DFT results

Q: What does PET-OMat-S (machine-learned potential) give for the neutral Sn self-interstitial (Sn_i) in Ag2SnSiTe4 (Fmm2) (32-atom host supercell, chemical potentials taken from the elemental phases)?
A: The formation energy E_f is 0.85 eV.

Q: What does WC give for the (100) surface of CrP (I41md) (10.5 Å film)?
A: The density of states within about 0.2 eV of the Fermi energy is 0.809 states/eV per atom, the spin polarization around the Fermi energy is 16.66 % and the maximum site-projected spin moment is 2.588 Bohr magnetons.

Task: estimate the HLE16 result for the (010) surface of CuAlSSe (Cc) (7.6 Å slab).
Answer: ionisation energy 7.08 eV

Q: What does HSEsol give for a nanosheet of AsSeCl (P21/m) (1L)?
A: The calculated E_gap is 1.78 eV.

Task: estimate the hybrid DFT (HSE06) result for a neutral H interstitial in Cs2ZnF5 (P4/mmm) (32-atom cell) (remark: doubtful: the average over energy may be far from the value at the Fermi level itself, and can even change the other way).
Answer: density of states within about 0.4 eV of the Fermi energy 0.352 states/eV per atom

Q: What does HISS give for the (0001) surface of Fe3Ni (R-3m) (6.5 Å slab)?
A: The total magnetic moment per atom is 2.46 μB/atom.

Task: estimate the hybrid DFT (HSE06) result for the neutral O vacancy (VO) (site 2 of 5) in Ca2CrPO7 (Cm) (simulation box of 33 atoms) (remark: doubtful).
Answer: calculated largest gap near E_F 2.231 eV

Task: estimate the PBE0@PBE result for a nanosheet of Ga2SeS (R3m) (3-layer stack).
Answer: calculated E_gap 2.89 eV

Q: What does SCAN give for Se on the S site (SeS) (next to 1 Hf, 1 Sn and 1 Zr) in HfZrSn2S8 (C2/m) (substituted fraction x = 1/16) (remark: doubtful: it includes the strain energy of another functional's geometry)?
A: The substitution energy E_sub is 0.35 eV.

Task: estimate the r²SCAN+rVV10 result for Mo on the Fe site (MoFe) in FeAuZn (P4/nmm) (substituted fraction x = 1/8) (remark: doubtful).
Answer: total magnetic moment per cell 18.57 Bohr magnetons

Q: What does DFT-PBEsol give for Cs2Fe4SbP3 (Amm2)?
A: The calculated E_gap is 0.00 eV.

Task: estimate the DFT (LDA) result for Pb6Te3SeBr4 (P1) (remark: doubtful: it includes the strain energy of another functional's geometry).
Answer: alloy formation enthalpy from the C2/m parent compounds Pb3Te2Br2 and Pb3Se2Br2 3.578 meV/atom

Task: estimate the HISS result for a nanosheet of InGaSTe (R3m) (2-layer stack).
Answer: calculated E_gap 2.03 eV

Q: What does SevenNet-l3i5 (machine-learned potential) give for EuCo2Si2 (I4/mmm)?
A: The shear modulus (VRH average) is 58.64 GPa, the Young's modulus (Voigt–Reuss–Hill average) is 151.0 GPa, the elastic stiffness constant C11 is 203.1 GPa, the elastic stiffness constant C12 is 78.14 GPa, the elastic stiffness constant C13 is 88.04 GPa and the elastic stiffness constant C33 is 157.1 GPa.

Task: estimate the hybrid DFT (HSE06) result for P on the O site (P_O) (3-fold site) in magnesium orthovanadate (Mg3V2O8) (R-3m) (substituted fraction x = 1/32).
Answer: cell length a 6.059 angstrom, unit-cell parameter c 13.77 angstrom, average distance from the dopant site to its nearest neighbor 2.138 angstrom and atomic volume change ΔΩ/Ω_0 2.454 %

Q: What does DFT-PBEsol give for Al on the Co site (Al_Co) in CoV (Pm-3m) (substituted fraction x = 1/16)?
A: The density of states within about 0.4 eV of the Fermi energy is 1.238 states/eV per atom, the spin polarization around the Fermi energy is 36.06 %, the total magnetic moment per cell is 28.46 Bohr magnetons and the maximum site-projected spin moment is 1.284 Bohr magnetons.

Q: What does DFT-PBEsol give for Ba2TiRuO6 (Cmmm)?
A: The density of states within about 0.4 eV of the Fermi energy is 0.376 states/eV per atom, the spin polarization around the Fermi energy is -2.39 % and the maximum site-projected spin moment is 0.237 Bohr magnetons.

Q: What does r²SCAN+D4 give for the (100) surface of Cs2CaCl2I2 (I4/mmm) (13.5 Å slab)?
A: The E_surf is 0.24 J m⁻².

Q: What does MS-B86bl give for the (100) surface of sodium nickelate (NaNiO2) (Pmmn) (8.4 Å slab)?
A: The density of states within about 0.2 eV of the Fermi energy is 0.363 states/eV per atom, the spin polarization around the Fermi energy is -28.15 % and the maximum site-projected spin moment is 1.546 Bohr magnetons.

Q: What does rMS-RPBEl give for La on the Sr site (LaSr) in Ba2SrCa (P4/mmm) (substituted fraction x = 1/8) (remark: doubtful: it includes the strain energy of another functional's geometry)?
A: The substitution energy E_sub is 0.59 eV.

Q: What does HISS give for a neutral Mg vacancy (4-fold site) in Mg4PdBi (C2/c) (24-atom cell)?
A: The density of states within about 0.4 eV of the Fermi energy is 0.279 states/eV per atom.

Q: What does DFT-PBEsol give for the (11-20) surface of Ni3InBi (P-6m2) (4.3 Å slab)?
A: The E_surf is 0.87 J m⁻².

Task: estimate the hybrid DFT (HSE06) result for the (110) surface of Zr2VN2 (C2/m) (8.2 Å slab) (remark: doubtful: it includes the strain energy of another functional's geometry).
Answer: E_surf 2.72 J m⁻²

Task: estimate the DFT (r2SCAN) result for Au on the Cu site (AuCu) in LaNi4Cu (P-6m2) (substituted fraction x = 1/6).
Answer: density of states within about 0.4 eV of the Fermi energy 0.774 states/eV per atom, spin polarization around the Fermi energy -44.10 % and maximum site-projected spin moment 0.354 Bohr magnetons